Computed values

## interstitial O in amorphous InGaZnO4, at a site where it rests at charge 0 as a peroxide ion, with O bonded to Ga at 1.95 Å, Ga at 2.16 Å, and O bonded to Zn at 1.99 Å, Ga at 2.03 Å
HSE06 (relaxed in HSE06) results
remark: a learned potential made the glass; not checked against measurements, and a related check on crystals missed; one site in one model; includes a lasting rearrangement of the glass
transition level below conduction band (0/-1): -0.16 eV
transition level below conduction band (-1/-2): 1.28 eV
transition level above valence band (0/-2): 2.17 eV
transition level above valence band (0/-1): 2.89 eV
transition level above valence band (-1/-2): 1.45 eV